First-principles data

| compound | symmetry | system | experimental value | functional | formation energy [eV/atom] |
|---|---|---|---|---|---|
| Mg2InSbN4 | Pmn21, #31 | - | - | DFT (r2SCAN) | -0.4 |
| LiV(PO4)F | P-1, #2 | - | - | r2SCAN+U+rVV10 | -2.7 |
| Sc4SiS2 | Cmmm | - | - | DFT (r2SCAN) | -1.4 |
| half-Heusler ZrCoSb | F-43m | - | - | DFT (r2SCAN) | -0.8 |
| Fe3ZnB2 | C2/m, #12 | - | - | DFT (r2SCAN) | -0.2 |
| MnPd3Zn12 | P4/mmm, #123 | - | - | DFT (r2SCAN) | -0.3 |
| LiCa6Ni2 | Immm | - | - | DFT (r2SCAN) | 0.0 |
| Ti3Zn2O | P4132, #213 | - | - | DFT (r2SCAN) | -1.2 |
| alpha-CoSn3 | - | spin-restricted | - | r2SCAN+rVV10 | 0.0 |
| VS | P63/mmc | - | formation enthalpy -188 kJ/mol (B8, 298 K) | DFT (r2SCAN) | -1.3 |
| GaSiO3 | P21, #4 | - | - | DFT (r2SCAN) | -2.4 |
| Ni2NbSn | Fm-3m, #225 | - | - | DFT (r2SCAN) | -0.2 |
| Fe3Co7 | C2/m, #12 | - | - | DFT (r2SCAN) | -0.1 |
| SrMgF4 | C2/c, #15 | - | - | DFT (r2SCAN) | -4.0 |
| Mg3BN3 | P4/mmm, #123 | - | - | DFT (r2SCAN) | -1.0 |
| Gd3BiO3 | C2/m, #12 | - | - | DFT (r2SCAN) | -3.0 |
| LiPt7 | Fm-3m, #225 | - | - | DFT (r2SCAN) | -0.3 |
| CsPOS2 | Immm, #71 | - | - | r2SCAN+rVV10 | -1.4 |
| LiCo4B4 | P42/n | - | - | DFT (r2SCAN) | -0.2 |
| Hf3TiN2 | Amm2, #38 | - | - | DFT (r2SCAN) | -1.4 |
| RbCaPO4 | P21/m | - | - | DFT (r2SCAN) | -2.8 |
| Gd3Ni8Sn4 | P63mc, #186 | - | - | DFT (r2SCAN) | -0.4 |
| CaCo2Ni3 | Cmmm, #65 | - | - | DFT (r2SCAN) | 0.0 |
| Sc6Ni2Ru | Immm, #71 | - | - | DFT (r2SCAN) | -0.4 |
| CaNiGa2 | Cmcm | - | - | DFT (r2SCAN) | -0.5 |
| SrAu2Se2 | I41/amd, #141 | - | - | r2SCAN+rVV10 | -0.9 |
| Mn2GaSi | I4mm | - | - | DFT (r2SCAN) | -0.1 |
| CeNiBiH2 | P63/mmc, #194 | - | - | DFT (r2SCAN) | -0.6 |
| Ca8As5Br | I-4, #82 | - | - | r2SCAN+rVV10 | -1.5 |
| AgInSiS4 | I-4 | - | - | hybrid DFT (HSE06) | -0.6 |
| AgVTeO5 | P21/c | - | - | r2SCAN+U | -1.5 |
| HfZrN | Pmn21 | - | - | DFT (r2SCAN) | -1.4 |